Simulation summary

(10-10) wurtzite InAs surface, 3.7 Å thick film; DFT-PBEsol; average nearest-neighbor distance 2.600 Å; height difference between the highest and lowest nuclei in the film 2.023 Å; minimum nearest-neighbour distance 2.600 Å
RbFe2As2 in I4/mmm, (101) surface, 10.7 Å film; DFT-PBEsol (remark: doubtful); surface energy γ 0.98 J/m2
orthorhombic OsB2 in Pmmn, #59, H_i[0], boron-rich, 24 atoms/cell; DFT (LDA) (remark: doubtful: it includes the strain energy of another functional's geometry); formation energy 1.25 eV
(1 0 0) In2SbAs surface in P-4m2, #115, 15.9 Å thick film; DFT-PBE; VBM depth below vacuum 4.56 eV
SnMgO2 in P4/nmm; MACE-MPA-0+D3(BJ) (machine-learned potential); average volume per atom 13.5 Å³/atom
rock-salt TiN in Fm-3m, (001) surface, 10.5 Å film; WC; density of states N(E) averaged over approximately EF ± 0.2 eV 0.411 states/eV per atom
(10-10) GaSc2N3 surface in P-3m1, #164, 5.5 Å thick film; PW91 (remark: doubtful: it includes the strain energy of another functional's geometry); surface energy γ 1.85 J/m2
ZrSeTe in P3m1, #156, Se_Zr[0], 27-atom supercell, referenced to the pure elements; PBE+D3(BJ); formation energy 3.84 eV
(0 1 0) Ta6CN5 surface in Amm2, #38, 13.7 Å thick film; DFT (r2SCAN); computed energy gap 0.00 eV
TiSnS4 in P2/m, #10; DFT-PBE; density of states N(E) averaged over approximately EF ± 0.4 eV 0.202 states/eV per atom
TiTa2Al9 in Fmmm, #69; rev-vdW-DF2; density of states N(E) averaged over approximately EF ± 0.4 eV 0.269 states/eV per atom
YSi2TaO8 in I-4m2, #119, Ta_Si[0] (site 2 of 2), 36-atom simulation cell; DFT-PBEsol; mean outward relaxation of the nearest neighbours around the defect 0.169 Å; maximum host-atom displacement Δr_max 0.181 Å